DFT results

1. Cl substituting for Al at the Σ3 (112)[1-10] symmetric tilt grain boundary in CsCl-type IrAl, one solute atom per 0.88 nm²: DFT-r2SCAN (remark: not checked against measurements) segregation energy at the most stable site, relative to a substitutional site in bulk IrAl (negative = favorable segregation) -1.12 eV